DFT results

crystal & system & method & d(C_mol···H_inh), shortest [angstrom] & vertical position of the precursor's Ru atom relative to the topmost non-hydrogen atom of the unperturbed layer, positive above [angstrom] & net Bader charge on the adsorbed molecule [e] \\
\hline
TiN (100), bare & bis(ethylcyclopentadienyl)ruthenium adsorbed on a full inhibitor layer of 1,3-diisopropylimidazol-2-ylidene (bound by IiPr → C9H15N2* + ½ H2; 1.7 per nm²), slab cell with a surface area of 1.78 nm² & r2SCAN+rVV10 & 2.64 & 1.6 & -0.02 \\